CsBiO2 in P4mm was studied in LDA, where its electron band mass equals 2.54 m_e.
CuBF4 in Cmcm was studied in PBE, where its electron band mass equals 0.78 m_e.